DFT results

lanthanum gallium phosphide (LaGa₂P₃) in I-4m2 by r2SCAN+rVV10 -> heat of formation -0.57 eV/atom